Simulation summary

| formula | space group | functional | result |
|---|---|---|---|
| Br$_5$LiPbRb$_2$ | Cmc2$_1$, orthorhombic | r²SCAN+rVV10 | barycentre of the filled part of the Br 4p band referenced to the valence band edge E$_v$ -1.27 eV |
| CsHfNiS$_3$ | P-1, triclinic | r2SCAN | barycentre of the filled part of the S 3p band referenced to the valence band edge E$_v$ -3.58 eV |